Calculated properties

| Formula | Space group | Case | Method | Result |
|---|---|---|---|---|
| Na2AsPS4 | P1 | -1% strain applied along the [001] axis | r2SCAN meta-GGA | minimum optical phonon frequency ω_min at the Γ point (imaginary modes negative) 62.72 cm⁻¹; mean high-frequency relative permittivity 4.883; direction-averaged n(0) 2.210 |
| GaNb2Ti | P4/mmm | - | DFT (PBEsol) | minimum optical phonon frequency ω_min at the Γ point (imaginary modes negative) 152.8 cm⁻¹ |